Q: What does GGA-PBEsol give for a neutral Mn-on-In antisite in MnRh2In [P4/mmm, no. 123] (in-plane strain: -1% biaxial, plane: (001), cell size: 32 atoms, μ_i = μ_i(pure element))?
A: The formation enthalpy is 0.73 eV.

Q: What does HSE06 hybrid DFT give for Cs substituting for Ba in NaBa3RuO6 [R-3c] (1 in 12) (remark: not the ground state)?
A: The calculated widest DOS gap near the Fermi level E_F is 1.813 eV, the net magnetic moment of the simulation cell (spin only) is 11 μB and the largest atomic spin magnetic moment is 1.817 μB.

Q: What does GGA-PBEsol give for a (110) slab of KTaN2 [I-42d, no. 122] (thickness t = 6.1 Å)?
A: The EA is 2.71 eV.

Task: estimate the DFT-LDA result for Mo2Co3Pt4 [C2/m, no. 12] (remark: doubtful: it includes the strain energy of another functional's geometry).
Answer: formation energy -0.21 eV atom⁻¹

Task: estimate the r2SCAN meta-GGA result for substitutional N on the P site (site 3 of 4) in In7P4As2Sb [Cm, no. 8] (1/12 substitution).
Answer: lattice parameter along the a axis 7.347 Å, b 4.243 Å, unit cell dimension c 24.52 Å, average bond length at the dopant site (4 nearest neighbors) 2.266 Å and atomic volume change ΔΩ/Ω_0 -2.305 %

Task: estimate the TM result for a (11-20) film of BaAuGe (about 9 Å thick (on the ordered crystal's own axes), with Ca for the outermost Ba).
Answer: density of states N(E) averaged over approximately E_F ± 0.2 eV 0.833 states/eV per atom

Task: estimate the PET-OMat-S (machine-learned potential) result for a neutral Mn vacancy in MgMnRh2 [P4/mmm] (32-atom cell, from the pure elements).
Answer: formation enthalpy 2.23 eV

Q: What does DFT-LDA give for substitutional Sn on the Al site in MgAlB4 [P6/mmm, no. 191] (1/4 substitution)?
A: The density of states N(E) averaged over approximately E_F ± 0.4 eV is 0.104 states/eV per atom.

Q: What does r2SCAN meta-GGA give for Zn2GaPN4 [I-4, no. 82]?
A: The harmonic mean of the directional hole effective masses is 1.009 m₀, the G_H is 110.0 GPa, the VRH Young's modulus is 278.9 GPa, the elastic stiffness constant C11 is 298.1 GPa and the elastic stiffness constant C12 is 140.8 GPa.

Task: estimate the HSE06 hybrid DFT result for HfSiC2 [P63mc].
Answer: calculated widest DOS gap near the Fermi level E_F 1.716 eV and calculated HOMO-LUMO energy gap ΔE_HL 1.716 eV

Q: What does MACE-MPA-0 (machine-learned potential) give for a (010) slab of In4GaPAs4 [Cm, no. 8] (thickness t = 8.4 Å)?
A: The surface energy per unit area is 0.47 J/m^2.

Q: What does BLYP give for an atomically thin sheet of Ge2Te3?
A: The E_vac − E_F is 5.02 eV.

Q: What does HISS give for Hf3NiGe2 [Pnma]?
A: The calculated energy gap is 0.00 eV.

Q: What does r2SCAN meta-GGA give for Sr4CaCdP2Bi2 [P4/mmm]?
A: The elastic stiffness constant C44 is 14.67 GPa, the highest phonon frequency at q = 0 for the cell used in the calculation is 378.5 cm⁻¹, the ν (Hill average) is 0.240, the longitudinal acoustic velocity (polycrystalline average) is 3.765 km s⁻¹, the transverse sound velocity v_t of the polycrystalline aggregate is 2.202 km s⁻¹ and the θ_D from elastic constants is 223.2 K.

Q: What does MS0 give for MgLa6Sn [P4/mmm, no. 123]?
A: The density of states N(E) averaged over approximately E_F ± 0.4 eV is 1.232 states/eV per atom.

Q: What does r2SCAN meta-GGA give for the neutral Te vacancy (site 3 of 6) in Cd7STe6 [R3m, no. 160] (simulation box of 42 atoms)?
A: The mean outward relaxation of the nearest neighbours around the defect is -0.155 Å and the maximum atomic displacement in the host lattice is 1.144 Å.

Task: estimate the HSE06 hybrid DFT result for a (001) slab of BiTeS [C2/m, no. 12] (thickness t = 5.6 Å).
Answer: IP 4.72 eV

Task: estimate the GGA-PBEsol result for substitutional Bi on the Mn site in Cu3Au-type MnPt3 (1/8 substitution).
Answer: spin polarization near E_F 29.56 %, net magnetic moment of the simulation cell (spin only) 29.99 μB and largest atomic spin magnetic moment 3.827 μB

Q: What does vdW-DF-cx give for Ge substituting for As in Al5P3AsSb [R3m] (1 in 4) (remark: doubtful: the moment doesn't fit the electron count, so bands are partly filled on this k-mesh)?
A: The net magnetic moment of the simulation cell (spin only) is 0.556 μB and the largest atomic spin magnetic moment is 0.046 μB.

Task: estimate the r2SCAN meta-GGA result for substitutional Ni on the Ag site in Pt6AgIn [P4/mmm, no. 123] (1/4 substitution).
Answer: energy of substitution -0.14 eV

Q: What does PBEsol+SOC give for barium holmium tantalate [Fm-3m, no. 225] (remark: doubtful)?
A: The largest atomic spin magnetic moment is 3.718 μB and the largest single-atom μ_orb (magnitude) is 3.079 μB.

Task: estimate the r2SCAN meta-GGA result for a (10-10) slab of TaTi2C3 [P-3m1, no. 164] (thickness t = 10.7 Å).
Answer: surface energy per unit area 3.93 J/m^2

Q: What does M11 give for neutral interstitial O in Cd2InSbO6 [R3, no. 146] (simulation box of 30 atoms)?
A: The calculated widest DOS gap near the Fermi level E_F is 8.416 eV and the calculated HOMO-LUMO energy gap ΔE_HL is 8.416 eV.

Q: What does r²SCAN+rVV10 give for the (111) surface of La2NiGa6 [Fm-3m] (10.2 Å film)?
A: The calculated energy gap is 0.00 eV.

Q: What does HSE06 hybrid DFT give for a neutral Mg vacancy (next to 4 Ca and 8 Mg) in CaMg5La2 [C2/m] (32-atom cell, from the pure elements) (remark: doubtful: it includes the strain energy of another functional's geometry)?
A: The formation enthalpy is 1.60 eV.

Q: What does r2SCAN meta-GGA give for a (10-10) slab of Ti3In3Al2 [P-62m, no. 189] (thickness t = 12.8 Å)?
A: The surface energy per unit area is 1.39 J/m^2.

Q: What does HSE06 hybrid DFT give for Mo2SSeTe2 [P1, no. 1]?
A: The calculated widest DOS gap near the Fermi level E_F is 1.112 eV and the calculated HOMO-LUMO energy gap ΔE_HL is 1.112 eV.

Q: What does GGA-PBEsol give for Ag2CuAl [P4mm, no. 99] (remark: without LO-TO splitting)?
A: The ω_max(Γ) is 267 cm⁻¹.

Task: estimate the r2SCAN meta-GGA result for a (010) slab of B19′ TiPd (thickness t = 9.0 Å).
Answer: density of states N(E) averaged over approximately E_F ± 0.2 eV 1.290 states/eV per atom

Task: estimate the SG4 result for In3Ga3Al4P6Sb4 [Cm, no. 8].
Answer: In3Al2P3Sb2–Ga3Al2P3Sb2 mixing energy (R3m endmembers as reference) 2.361 meV per atom

Q: What does rVV10 give for TaW3Se6Te2 [Pmm2, no. 25]?
A: The lattice parameter along the a axis is 3.451 Å, the b is 13.43 Å and the unit cell dimension c is 5.981 Å.

Q: What does PBEsol+DMFT give for Nb3Se [Pm-3n, no. 223]?
A: The calculated energy gap is 0.00 eV.